When MoO2Cl2(ads) → MoO2Cl(ads) + Cl(ads) on Mo(110) at a C2H5 precoverage of 3.6 nm⁻² (lateral cell area: 1.12 nm²) is calculated with harmonic transition-state theory on RPBE//rev-vdW-DF2 (remark: it may split as it lands; no saddle, and the path may rise further; may be too fast, as any rise to the separated fragments isn't counted), the log10 of the forward rate constant in s⁻¹ (200 °C) is 11.6, the log10 of the forward rate constant in s⁻¹ (300 °C) is 11.8 and the log10 of the forward rate constant in s⁻¹ (400 °C) is 12.0.
We ran harmonic transition-state theory on r2SCAN+rVV10//rev-vdW-DF2 on the loss of one H atom from adsorbed CH3CNHCH3 to the Ir(111) surface, leaving CH3CNHCH2* and H* (remark: the same calculation in rev-vdW-DF2 missed its lab check on barriers) and found that its log10 of the forward rate constant in s⁻¹ (200 °C) is 5.3, its log10 of the forward rate constant in s⁻¹ (300 °C) is 6.8, its log10 of the forward rate constant in s⁻¹ (400 °C) is 7.8 and its log10 of the backward rate constant in s⁻¹ (300 °C, per site at unit coverages) is 3.4.
When the loss of one Cl atom from adsorbed BHCl2 to the Ru(0001) surface, leaving BHCl* and Cl* is calculated with harmonic transition-state theory on r2SCAN+rVV10//rev-vdW-DF2 (remark: the same calculation in rev-vdW-DF2 missed its lab check on barriers), the log10 of the forward rate constant in s⁻¹ (200 °C) is 12.2, the log10 of the forward rate constant in s⁻¹ (300 °C) is 12.3, the log10 of the forward rate constant in s⁻¹ (400 °C) is 12.4, the log10 of the backward rate constant in s⁻¹ (300 °C, per site at unit coverages) is 4.7 and the log10 of the reaction probability per collision from the gas (300 °C) is 0.0.
When SiH2I* → SiH2* + I* on the Si-terminated NbSi2(10-12) surface is calculated with harmonic transition-state theory on r2SCAN+rVV10//rev-vdW-DF2 (remark: the same calculation in rev-vdW-DF2 missed its lab check on barriers; a bond is so stretched that an adsorbate may be little more than its pieces; the saddle has no imaginary mode on a rigid slab), the log10 of the forward rate constant in s⁻¹ (200 °C) is 12.2, the log10 of the forward rate constant in s⁻¹ (300 °C) is 12.2 and the log10 of the forward rate constant in s⁻¹ (400 °C) is 12.2.
When Al(N(CH3)2)2(C5H7O2)* → Al(N(CH3)2)2* + C5H7O2* on NiAl(110) (Al/Ni termination, C5H7O2 = acetylacetonate) (acac: acetylacetonate) is calculated with harmonic transition-state theory on r2SCAN+rVV10//rev-vdW-DF2 (remark: the same calculation in rev-vdW-DF2 missed its lab check on barriers; the saddle has no imaginary mode on a rigid slab; the barrier may be too low, as DFT didn't follow the whole path; the saddle is mainly another motion than the bond's breaking), the log10 of the forward rate constant in s⁻¹ (200 °C) is 0.4, the log10 of the forward rate constant in s⁻¹ (300 °C) is 2.7, the log10 of the forward rate constant in s⁻¹ (400 °C) is 4.3, the log10 of the backward rate constant in s⁻¹ (300 °C, per site at unit coverages) is 6.3 and the log10 of the reaction probability per collision from the gas (300 °C) is 0.0.
We ran harmonic transition-state theory on optB88-vdW//rev-vdW-DF2 on the loss of one H atom from adsorbed CH3CNC to the Rh(111) surface, leaving CH2CNC* and H* (remark: the same calculation in rev-vdW-DF2 missed its lab check on barriers) and found that its log10 of the forward rate constant in s⁻¹ (200 °C) is 5.3, its log10 of the forward rate constant in s⁻¹ (300 °C) is 6.5, its log10 of the forward rate constant in s⁻¹ (400 °C) is 7.3 and its log10 of the backward rate constant in s⁻¹ (300 °C, per site at unit coverages) is 7.5.
When the loss of one H atom from adsorbed AlHF to the W(110) surface, leaving AlF* and H* is calculated with harmonic transition-state theory on r2SCAN+rVV10//rev-vdW-DF2 (remark: the same calculation in rev-vdW-DF2 missed its lab check on barriers), the log10 of the forward rate constant in s⁻¹ (200 °C) is 12.9, the log10 of the forward rate constant in s⁻¹ (300 °C) is 13.0, the log10 of the forward rate constant in s⁻¹ (400 °C) is 13.0 and the log10 of the backward rate constant in s⁻¹ (300 °C, per site at unit coverages) is 11.1.